HSE06 on r2SCAN+rVV10 geometries run on tetragonal (P42/nmc) phase of HfO₂ doped with La on 6.25% of cation sites, with 1.56% of the O sites vacant for charge compensation, clamped to the polar phase's (001) plane at -3% biaxial strain, in its own lowest orientation, one quasi-random Hf30La2O63 cell (remark: not checked against measurements; the tetragonal cell is distorted, and is tetragonal only on average) finished: highest occupied state relative to that of the polar Pca2_1 film (anion alignment) = -0.04 eV, E_CBM − E_CBM(polar Pca21 film), aligned at the anions = 0.48 eV